Calculated properties

Task: estimate the r²SCAN result for trigonal Ti<sub>7</sub>LiNaC<sub>6</sub>N<sub>2</sub> (space group P3m1) (no spin).
Answer: volume per atom 11.2 Å3/atom

Q: What does r²SCAN give for the (001) facet of monoclinic Au<sub>5</sub>Cu<sub>3</sub>Pt<sub>6</sub>PdRu<sub>6</sub> (space group Cm) (slab: large)?
A: The meta-GGA (r2SCAN) adsorption energy for *H is 0.16 eV, the DFT-r2SCAN OOH adsorption energy is 4.43 eV and the E<sub>ads</sub>(H) − E<sub>ads</sub>(OOH) (r²SCAN) is -4.28 eV.

Task: estimate the r²SCAN result for monoclinic InMo<sub>6</sub>Ta<sub>6</sub>Mg<sub>4</sub>GeC<sub>9</sub> (space group Cm).
Answer: D<sub>calc</sub> 9.15 g/cc, cohesive energy 6.42 eV per atom and D(E<sub>F</sub>) 0.37 per eV per atom

Q: What does r²SCAN give for orthorhombic HfCdBa<sub>2</sub>O<sub>5</sub> (space group Pmma)?
A: The shear modulus is 52 GPa and the modulus of elasticity is 137 GPa.

Task: estimate the r²SCAN+rVV10 result for the (10-12) facet of trigonal LiSbTe<sub>2</sub> (space group P-3m1).
Answer: surface energy γ 0.41 J m-2

Q: What does r²SCAN give for Ag3HgRu4O12 (space group P1)?
A: The ΔE<sub>f</sub> is -0.78 eV per atom.

Task: estimate the HSE06 result for rhombohedral TaFeNi<sub>2</sub>O<sub>6</sub> (space group R3).
Answer: magnetic moment 0.10 μB per atom

Q: What does r²SCAN+rVV10 give for trigonal Sc<sub>6</sub>PbB<sub>10</sub>Bi (space group P3m1)?
A: The volume per atom is 12.8 Å3/atom.

Task: estimate the r²SCAN+rVV10 result for La2ThSiTe3 (space group P212121).
Answer: volume per atom 30.1 Å3/atom

Q: What does r²SCAN give for cubic Co<sub>4</sub>Ca<sub>3</sub>Si<sub>4</sub> (space group I-43m)?
A: The transport spin polarisation P<sub>t</sub> (negative for minority spin) is 0.00 %, the smallest principal plasma frequency is 2.25 eV, the largest principal value of the plasma frequency tensor is 2.25 eV, the resistivity scaling figure of merit ρ<sub>0</sub> × λ is 23.2 10⁻¹⁶ Ω m², the ρλ along the best axis is 23.2 10⁻¹⁶ Ω m² and the ρ × λ (worst-case axis) is 23.2 10⁻¹⁶ Ω m².

Task: estimate the r²SCAN result for Ta3SnB (space group Cmcm).
Answer: K<sub>0</sub> 155 GPa

Task: estimate the r²SCAN result for Ge2Sb2O9 (space group C2/c).
Answer: shear modulus 111 GPa and modulus of elasticity 277 GPa

Q: What does HSE06+D3 give for YIrW3Se12 (space group R3)?
A: The volume per atom is 28.7 Å3/atom.

Task: estimate the r²SCAN result for orthorhombic SnPbNb<sub>2</sub>Ta<sub>6</sub>B<sub>8</sub> (space group Imm2).
Answer: weighted surface energy of the Wulff shape 0.76 J m-2, largest {hkl} Wulff area fraction 79 %, flatness of the Wulff polyhedron 7.09, elongation of the Wulff shape 1.19, sphericity of the Wulff shape 0.50 and formation energy of a 5-nanometer particle -0.550 eV per atom

Task: estimate the r²SCAN result for orthorhombic LiB<sub>11</sub>C<sub>3</sub> (space group Ima2).
Answer: calculated lowest direct bandgap 2.99 eV

Q: What does r²SCAN give for tetragonal Co<sub>2</sub>MnV<sub>2</sub>Si (space group I4<sub>1</sub>/amd)?
A: The volume per atom is 12.1 Å3/atom.

Task: estimate the learned potential, on a structure that it relaxed and DFT didn't result for the (11-20) surface of Mo2Ni3Si (space group P63/mmc) (slab: large).
Answer: hydrogen adsorption energy predicted by a machine-learning interatomic potential on a structure optimised by the potential rather than by DFT -0.82 eV, nitrogen adsorption energy predicted by a machine-learning interatomic potential on a structure optimised by the potential rather than by DFT -1.59 eV and ΔΔE_ads(H − N) with both relaxation and energies from a machine-learning interatomic potential and no DFT relaxation 0.77 eV

Task: estimate the the study of a defect (r²SCAN, against HSE06's band edges, with one trapped carrier's self-interaction removed) result for a Be atom occupying an Al lattice site in triclinic Al<sub>3</sub>GaAg<sub>2</sub>Na<sub>2</sub>O<sub>8</sub> (space group P1).
Answer: formation energy of the dopant with the Fermi level at midgap 1.49 eV

Task: estimate the PBEsol result for BaLaScRuSiO3 (space group P4/nmm).
Answer: D<sub>calc</sub> 6.37 g/cc, E<sub>compound</sub> − E<sub>competing</sub> phases 2 meV atom⁻¹ and D(E<sub>F</sub>) 0.23 per eV per atom

Task: estimate the r²SCAN-L result for C in an interstitial position in MnP-type nickel germanide (remark: in a cell of 16 atoms).
Answer: binding energy of an extra carbon atom to the host lattice -3.01 eV and ΔV<sub>rel</sub>(C_i) 11.1 Å³

Task: estimate the r²SCAN result for orthorhombic Al<sub>2</sub>CdCsAs<sub>3</sub> (space group Ama2).
Answer: magnetic moment 0.00 μB per atom

Q: What does r²SCAN give for hexagonal Hg<sub>2</sub>Ti (space group P6<sub>3</sub>/mmc) (no spin)?
A: The ΔE<sub>f</sub> is 0.09 eV per atom.

Task: estimate the r²SCAN+rVV10 result for orthorhombic B<sub>2</sub>AsP (space group Pna2<sub>1</sub>).
Answer: K<sub>0</sub> 158 GPa

Q: What does r²SCAN give for the (131) facet of orthorhombic AlZrHf<sub>2</sub>N (space group Cmcm)?
A: The surface energy γ is 2.19 J m-2.